DFT results

formula; case; theory; shortest Si-Ru distance (adsorbate Si, surface Ru) [Å]; shortest silicon-silicon bond from adsorbate to surface [Å]; shortest H-Ru distance (adsorbate H, surface Ru) [Å]; r_max(Si–H), adsorbate-internal bonds [Å]; d_max(Si-Si) within the adsorbate [Å]
SiH3SiH2SiH2 adsorbed on Ru/Si-terminated CsCl-type RuSi(110) precovered with 6.2 CO per nm²; surface cell area 0.97 nm²; rev-vdW-DF2; 2.43; 2.74; 1.79; 1.67; 2.36